{"formula": "BaWCu2", "sg": "Pmma", "xc": "r2SCAN", "E_f [eV per atom]": 0.06}
{"formula": "WHfO5", "sg": "P4/nmm", "xc": "r²SCAN+rVV10", "calculated minimum direct band gap [eV]": 2.87}
{"formula": "Sn6NiV2", "sg": "I4/mcm", "xc": "r2SCAN", "E_f [eV per atom]": -0.02}
{"formula": "Al2Cr3Ge", "sg": "P-3m1", "case": "double counting: fixed, bands: r2scan, kelvin: 600", "xc": "r²SCAN+DMFT at 600 K with a fixed double counting, paramagnetic", "DMFT gap in the paramagnetic phase [eV]": 0.0, "local magnetic moment at long times in dynamical mean-field theory [μ_B]": 2.70, "instantaneous local moment from dynamical mean-field theory [μ_B]": 3.14}
{"formula": "Sc4C3", "sg": "I-43d", "xc": "diffusion Monte Carlo on cohesion (with LDA's fixed nodes, against r²SCAN)", "DMC correction to the cohesive energy [eV per atom]": -0.24}
{"formula": "CsYSn4S10", "sg": "Cm", "xc": "r²SCAN+rVV10", "mass per unit volume [g/cc]": 3.29, "E_hull (compound itself excluded from the hull) [meV/atom]": 29, "cohesive energy [eV per atom]": 4.02}
{"formula": "YMn3O5", "sg": "P63/mmc", "xc": "r2SCAN", "mass per unit volume [g/cc]": 4.80, "E_hull (compound itself excluded from the hull) [meV/atom]": 25, "cohesive energy [eV per atom]": 5.62}
{"formula": "ordered Cs0.9375Na0.0625Au", "sg": "Fm-3m", "xc": "HSE06", "calculated band gap with SOC [eV]": 0.62}